| formula | space group | functional | computed bandgap energy [eV] |
|---|---|---|---|
| MgCr4S8 | R3m | HSE | 0.00 |